Calculated properties

one Zn atom on free-standing monolayer 1H-MoS2 with Re in place of one Mo (at the transition state for passing through) was studied in r²SCAN+rVV10, where its shortest Zn-Mo distance equals 2.62 Å and its deformation energy of the sheet equals 6.26 eV.
Within r²SCAN, Zn at the Σ5 (210)[001] symmetric tilt grain boundary in bcc Mo (taking the place of molybdenum atoms, 1.13 solute atoms per square nanometre) is found to have a shortest Zn-Mo distance of 2.53 Å, a Bader charge of the Zn solute of -0.39 e and an expansion normal to the boundary, relative to the clean one of -0.02 Å.